Simulation summary

r2SCAN with semicore states predicts that an O atom (bonded to 2 In and 2 Zn at 1.98 to 2.42 Å) in a-InGaZnO₄ (cooling rate 270 K/ps) (defect-free, melt-quenched sample 4) (remark: such values missed their lab check; a learned potential made the glass) has a quadrupole coupling C_Q of ¹⁷O of 3.87 MHz.

transition-state theory on HSE06-D3(BJ)//r2SCAN+rVV10 predicts that bis(ethylcyclopentadienyl)ruthenium adsorbed on a full inhibitor layer of hexamethyldisilazane (bound by SiMe3(NHSiMe3) + H* → SiC3H9* + SiC3H11N; 2.8 per nm²), less one molecule per cell, on amorphous SiO₂ with 4.1 OH/nm² (1.45 nm² periodic slab model) (remark: not checked against measurements; one patch of a glass that a learned potential made; the slab has a lower form; with estimated vibrations) has a Arrhenius activation energy of molecular desorption (250 °C) of 0.71 eV, a log10 of the rate constant of molecular desorption in s⁻¹ (150 °C) of 9.8, a log10 of the rate constant of molecular desorption in s⁻¹ (250 °C) of 11.4 and a log10 of the rate constant of molecular desorption in s⁻¹ (350 °C) of 12.5.

optB88-vdW//rev-vdW-DF2 gives the reaction Ru(EtCp)(dmpd)* → Ru(EtCp)* + dmpd* on Ru(0001) precovered with 10.1 H per nm² (1.59 nm² cell, dmpd: 2,4-dimethylpentadienyl) (remark: the same calculation in rev-vdW-DF2 missed its lab check on clean surfaces' barriers; the search may have missed a lower arrangement of the layer; only an estimate, as no saddle converged; further bonds break past the saddle) an activation barrier from the adsorbed reactant of 0.80 eV.

rev-vdW-DF2 gives the Mo_Al defect in the first atomic plane of the Al-terminated (001) facet of θ-CuAl₂ (structural relaxation displaces molybdenum from the site) (remark: run without spin, though it may be magnetic) a height of Mo above the clean surface's top atoms of -0.27 Å, a displacement of Mo from the lattice site of 1.03 Å, a distance from Mo to the nearest Al of 2.54 Å, a distance from Mo to the nearest Cu of 2.84 Å, a Bader charge of Mo of -1.13 e and a largest displacement of a host atom of 0.96 Å.

HSE06 on r2SCAN geometries gives the (101̄0) IDB* in zinc oxide (ZnO) (space group P6₃mc, no. 186) (ε∥ = −2% (biaxial, in-plane, tension positive), repeat distance 32 Å) (remark: not checked against measurements) a calculated band gap without the fault of 2.552 eV.

B2GP-PLYP-D3(BJ)//ωB97X-D3(BJ) predicts that gaseous ScCl2(NHMe) (name: dichloro(methylamido)scandium) (remark: not checked against measurements) has a vertical ionization energy of 9.44 eV, an adiabatic ionization energy of 8.72 eV, a vertical electron affinity of 0.78 eV, an adiabatic electron affinity of 0.99 eV and an anion vertical detachment energy of 1.18 eV.

ωB97X-D3(BJ) gives gaseous InMe(OMe)2 (name: dimethoxo(methyl)indium) a zero-point energy of 3.227 eV.

ωB97M-V/C-PCM//B3LYP-D4 gives aqueous-phase B–O bond scission by H2O, assisted by H₃PO₄, in the B(OH)₂–OSi(OH)₃ cluster model of borosilicate glass (3 extra explicit H2O, [etchant] = 1 M, associative alternative to the lowest pathway found) (remark: this method missed its lab check) a Gibbs energy barrier at 25 °C (largest rise from the reactants or any minimum reached first) of 64.8 kJ/mol.

r2SCAN with spin–orbit coupling + Boltzmann transport with a constant mean free path predicts that BaZnSn (space group P6₃/mmc, no. 194) (r2SCAN lattice parameters and atomic positions) (remark: not checked against measurements) has a transverse orbital magnetoresistance Δρ/ρ (averaged over three axes, with field times mean free path at 100 T nm) of 1.9 %, a transverse orbital magnetoresistance Δρ/ρ (averaged over three axes, with field times mean free path at 1000 T nm) of 87 %, a longitudinal orbital magnetoresistance Δρ/ρ (averaged over three axes, with field times mean free path at 100 T nm) of 0.11 % and a longitudinal orbital magnetoresistance Δρ/ρ (averaged over three axes, with field times mean free path at 1000 T nm) of 2.7 %.

r2SCAN ΔSCF on r2SCAN+rVV10 geometries predicts that a Hf atom (in C6H16HfN2; bonded to 2 N, and to 3 O of the surface) of the adsorbed product of the step O-H* + O-Hf(NEtMe)3* → (O)2Hf(NEtMe)2* + HNEtMe (earlier: Hf(NEtMe)4 binds at O-H and loses NEtMe as HNEtMe) on OH-terminated m-HfO₂(001) (7.6 bridging OH nm⁻²) (adsorption density 0.95 nm⁻²) (remark: its lab check passed, but had no case like this; its calibration, in a metal, may not carry over; the product may have lower forms; less sure for a transition metal in a compound) has a core-level Hf 4f7/2 binding energy (from the vacuum level of the adsorbate-free surface, calibrated to one measured line) of 20.85 eV.

binary-encounter-Bethe (BEB) theory on Hartree-Fock orbitals with an ωB97M-V threshold predicts that gaseous MoO2Cl (name: chlorodioxomolybdenum) (remark: not checked against measurements; Hartree-Fock's electronic state may differ from DFT's) has a total electron-impact ionization cross section at 10 eV of 0.0146 Å², a total electron-impact ionization cross section at 12 eV of 0.131 Å², a total electron-impact ionization cross section at 15 eV of 0.715 Å², a total electron-impact ionization cross section at 20 eV of 2.61 Å², a total electron-impact ionization cross section at 30 eV of 5.53 Å² and a total electron-impact ionization cross section at 50 eV of 8.16 Å².

rev-vdW-DF2 gives Zn/1H-TaS₂ free-standing monolayer with one S2 double vacancy, both S atoms of a column removed (one Zn atom) (remark: the same calculation in r2SCAN+rVV10 missed its lab check) a binding energy (at its deepest site, against the free atom, positive if bound) of 1.43 eV, an energy relative to the free atom (at the transition state for passing through) of 0.01 eV, an energy relative to bulk Zn (at its deepest site) of -0.33 eV, an energy relative to bulk Zn (at the transition state for passing through) of 1.12 eV, an energy relative to an adatom on the pristine sheet (at its deepest site) of -0.64 eV and an energy relative to an adatom on the pristine sheet (at the transition state for passing through) of 0.80 eV.

DD-PBE0 on r2SCAN+rVV10 geometries predicts that a rutile TiO₂ supercell (8 formula units) containing 1 oxygen vacancy and 2 Y substituting for Ti (lowest arrangement found, (110) film clamped to the lattice of SnO2, space group Imm2) (remark: not checked against measurements; for one orientation of the dopants) has a calculated band gap of 4.17 eV.

HSE06 on r2SCAN+rVV10 geometries predicts that wurtzite Al₀.₆₇Sc₀.₃₃N with silicon substituted on 6.25% of cation sites and a compensating cation-vacancy concentration of 2.08% of cation sites (no applied stress, one quasirandom Al₂₈Sc₁₆Si₃N₄₈ supercell, lowest-energy route found for polarity inversion of 48 f.u., path unconstrained) (remark: not checked against measurements) has a switching barrier of 63.9 meV per formula unit.

RPBE predicts that Co4/Mo(110) (most stable configuration found, no reaction with the surface) (remark: the same calculation in r2SCAN+rVV10 missed its lab check) has a binding energy per atom against isolated adatoms (positive if bound) of 0.13 eV, an energy to detach one atom as an isolated adatom of 0.30 eV, an energy per atom relative to the bulk metal of 0.27 eV, a binding energy per atom against free atoms (positive if bound) of 4.08 eV and an energy to split into adsorbed clusters of 2 and 2 atoms of 0.20 eV.

r2SCAN+rVV10 gives a free-standing (110) slab of tetragonal (P42/nmc) ZrO₂ with 8 cation layers (2 O removed from each face of the 26 Å² slab cell with 2 F added for each one, indexed using cell edges of 3.6, 3.6 and 5.2 Å) (remark: not checked against measurements; it may have no barrier to the lower form; only metastable) a mean bond length in cation layer 1 (counted from the surface, mean of both faces) of 2.099 Å, a mean bond length in cation layer 2 (counted from the surface, mean of both faces) of 2.135 Å, a mean bond length in cation layer 3 (counted from the surface, mean of both faces) of 2.144 Å and a mean bond length in cation layer 4 (counted from the surface, mean of both faces) of 2.159 Å.

r2SCAN+rVV10 on rescaled rev-vdW-DF2 geometries predicts that F substituting for one Pt atom at a depth of 4.6 Å in Pt(111) (remark: the same calculation in rev-vdW-DF2 missed its lab check on pure metals) has a substitution energy (F taken from gaseous HF minus ½ H2, Pt returned to solid Pt) of 2.86 eV.

DFT (r2SCAN) predicts that the 12 O atoms (those within 4 Å of the defect) at an O vacancy (charge +2; the missing O was bonded to 2 In and 1 Zn; nearest metals Zn at 2.0 Å, In at 2.4 Å, In at 2.5 Å, In at 3.4 Å and In at 3.5 Å) in a-InGaZnO (In:Ga:Zn = 5:1:3) (remark: not checked against measurements; a learned potential made the glass; without the cell's charged background, about 0.2 eV higher per unit of positive charge) has a mean initial-state O 1s binding-energy shift (relative to the same atoms without the defect) of 0.09 eV.

optB88-vdW//rev-vdW-DF2 gives the reaction C2H5* → CH3* + CH2* on Al-terminated γ-TiAl(110) (remark: not checked against measurements) a reaction energy (each species adsorbed separately) of -0.15 eV.

rev-vdW-DF2//r2SCAN+rVV10 gives MoF6 adsorbed on a full inhibitor layer of butanal (bound by butanal → C4H7O* + ½ H2; 5.6 per nm²), less one molecule per cell, on bare (100) face of TiN (1.78 nm² periodic slab model) (remark: not checked against measurements) a molecular adsorption energy (negative if bound) of -2.74 eV.

harmonic transition-state theory on r2SCAN+rVV10//rev-vdW-DF2 predicts that the reaction CHCHCC* → CHCC* + CH* on Cu(111) (remark: the same calculation in rev-vdW-DF2 missed its lab check on barriers) has a log10 of the forward rate constant in s⁻¹ (200 °C) of -7.1, a log10 of the forward rate constant in s⁻¹ (300 °C) of -3.6, a log10 of the forward rate constant in s⁻¹ (400 °C) of -1.2 and a log10 of the backward rate constant in s⁻¹ (300 °C, per site at unit coverages) of 9.3.

DFT (r2SCAN) predicts that substitutional C on the Si site at the CSL interface of B20-type CoSi(001) against O-terminated α-quartz SiO₂(0001) (solute at an Si site, 1.3 Å from the interface plane, 1.54 nm² of interface per solute atom, matching 8:7 surface unit cells, rotated 0°, SiO₂ at 2.9% and 1.8% strain) (remark: not checked against measurements; an idealized interface, with no sites tried inside the SiO2; the partner has distorted; the host has moments that may be an artifact; the interface was relaxed in a higher electronic state; the solute relaxes over 1 Å off that site) has a segregation energy from a substitutional site in bulk CoSi (negative if bound) of -1.43 eV.

r2SCAN-D4//PBE0-D3(BJ) gives the gas-phase reaction GaEt3 + H2O → GaEt2(OH) + C2H6 (remark: not checked against measurements; the barrier from the reactants' complex may be much higher) an activation enthalpy at 298 K (one step, from separated reactants) of 22.6 kJ/mol.

r2SCAN+rVV10 gives (Li, Ti)-codoped w-GaN with Li on 4.17% and Ti on 8.33% of cation sites (zero pressure, one Ga₄₂Ti₄Li₂N₄₈ SQS) a mean Born effective charge of Ga (perpendicular to c) of 2.69 e, a mean Born effective charge of Ga (along c) of 2.81 e, a mean Born effective charge of Ti (perpendicular to c) of 3.48 e, a mean Born effective charge of Ti (along c) of 3.87 e, a mean Born effective charge of Li (perpendicular to c) of 0.93 e and a mean Born effective charge of Li (along c) of 0.99 e.